[DFT-PBEsol] wurtzite boron phosphide: c44 = 133.7 GPa, Voigt-Reuss-Hill Poisson ratio ν_VRH = 0.135, speed of sound (longitudinal, polycrystalline) = 11.37 km/s, aggregate shear-wave velocity VS = 7.388 km/s, Debye characteristic temperature from elastic data = 1067 K [experimental value: BP (F-43m): Poisson's ratio 0.19; BP (sphalerite, F-43m): Debye temperature 980 K (approximate)]
[GAM] CuCrTa₂ (Fm3̄m, no. 225): c44 = 90.53 GPa, Voigt-Reuss-Hill Poisson ratio ν_VRH = 0.344, speed of sound (longitudinal, polycrystalline) = 4.711 km/s, aggregate shear-wave velocity VS = 2.300 km/s, Debye characteristic temperature from elastic data = 311.2 K
[DFT-r2SCAN] calcite LuBO3 (R-3c): c44 = 74.42 GPa, Voigt-Reuss-Hill Poisson ratio ν_VRH = 0.308, speed of sound (longitudinal, polycrystalline) = 6.099 km/s, aggregate shear-wave velocity VS = 3.209 km/s, Debye characteristic temperature from elastic data = 475.6 K
[SevenNet-0 (machine-learned potential)] Ga₄BSb₅ (R3m, no. 160): c44 = 12.91 GPa, Voigt-Reuss-Hill Poisson ratio ν_VRH = 0.354, estimated Vickers hardness (empirical correlation) = 2.222 GPa, speed of sound (longitudinal, polycrystalline) = 3.441 km/s, aggregate shear-wave velocity VS = 1.637 km/s, Debye characteristic temperature from elastic data = 182.4 K
[vdW-DF-C09] LuSeCl (F4̄3m, no. 216): c44 = 5.19 GPa, Voigt-Reuss-Hill Poisson ratio ν_VRH = 0.378
[DFT-PBEsol] CuAu-ordered CuInS2 (P-4m2): c44 = 35.73 GPa, Voigt-Reuss-Hill Poisson ratio ν_VRH = 0.345, speed of sound (longitudinal, polycrystalline) = 4.805 km/s, aggregate shear-wave velocity VS = 2.338 km/s, Debye characteristic temperature from elastic data = 284.6 K [experimental value: CuInS2 (chalcopyrite, I-42d): Debye temperature 264 K]
[PET-OMAD-S (machine-learned potential)] In₆Ir (P4/mmm, no. 123): c44 = 10.13 GPa, Voigt-Reuss-Hill Poisson ratio ν_VRH = 0.379, speed of sound (longitudinal, polycrystalline) = 3.069 km/s, aggregate shear-wave velocity VS = 1.356 km/s, Debye characteristic temperature from elastic data = 159.1 K
[PET-MAD-S 1.6 (machine-learned potential)] BiSrBaBr (R3̄m, no. 166): c44 = 17.04 GPa, maximum phonon frequency at Γ (simulation cell) = 133.0 cm⁻¹, Voigt-Reuss-Hill Poisson ratio ν_VRH = 0.297, speed of sound (longitudinal, polycrystalline) = 2.834 km/s, aggregate shear-wave velocity VS = 1.523 km/s, Debye characteristic temperature from elastic data = 145.3 K
[PET-MAD-S 1.6 (machine-learned potential)] MgAuZn2 (I4/mmm): c44 = 26.86 GPa, Voigt-Reuss-Hill Poisson ratio ν_VRH = 0.370, speed of sound (longitudinal, polycrystalline) = 3.455 km/s, aggregate shear-wave velocity VS = 1.567 km/s, Debye characteristic temperature from elastic data = 209.6 K
[MACE-MPA-0 (machine-learned potential)] NbGaPb₂O₆ (P4/mmm, no. 123): c44 = 65.24 GPa, Voigt-Reuss-Hill Poisson ratio ν_VRH = 0.301, speed of sound (longitudinal, polycrystalline) = 5.526 km/s, aggregate shear-wave velocity VS = 2.948 km/s, Debye characteristic temperature from elastic data = 414.7 K
[PET-OMat-S (machine-learned potential)] GaIr₂Zr (I4/mmm, no. 139): c44 = 82.49 GPa, Voigt-Reuss-Hill Poisson ratio ν_VRH = 0.338, speed of sound (longitudinal, polycrystalline) = 4.648 km/s, aggregate shear-wave velocity VS = 2.298 km/s, Debye characteristic temperature from elastic data = 304.1 K
[PET-OMat-S (machine-learned potential)] SnYCd₂N (P4/mmm, no. 123): c44 = 31.48 GPa, Voigt-Reuss-Hill Poisson ratio ν_VRH = 0.313, speed of sound (longitudinal, polycrystalline) = 3.955 km/s, aggregate shear-wave velocity VS = 2.065 km/s, Debye characteristic temperature from elastic data = 249.0 K